Calculated properties

Crystal  Space group  System  Functional  Remark  Result
SSe5Ti3  No. 156  -  MACE-MPA-0 (machine-learned potential)  doubtful: it includes the strain energy of another functional's geometry  formation energy from the elements -1.1 eV per atom
AlCoNiPt  No. 47  -2% [001] uniaxial strain  PBEsol  -  cell parameter a 3.657 angstrom; b-axis length 3.682 angstrom; c-axis length 3.630 angstrom; ρ_calc 11.54 g/cc; average nearest-neighbour interatomic distance 2.576 angstrom; minimum first-shell coordination distance d_min of Al 2.576 angstrom
ClPW  No. 187  -  LDA  -  average volume per atom 16 Å³/atom
ZrNb2TaN4  Cm  -  MACE-MPA-0 (machine-learned potential)  -  G_Hill 137.9 GPa; Hill Young's modulus EH 363.9 GPa; Poisson's ratio (Voigt–Reuss–Hill average) 0.319; polycrystalline longitudinal sound velocity 7.421 km s⁻¹; S-wave velocity of the polycrystalline material 3.823 km s⁻¹; Debye temperature from elastic constants 567.9 K